Simulation summary

* Ag2CeN2 [P-3m1]: PET-OMat-S (machine-learned potential) elastic tensor component C44 52.03 GPa, polycrystalline Poisson's ratio ν (Hill average) 0.315, polycrystalline longitudinal elastic wave velocity vl 4.542 km/s, transverse sound velocity vt of the polycrystalline aggregate 2.361 km/s, ΘD (elastic) 315.7 K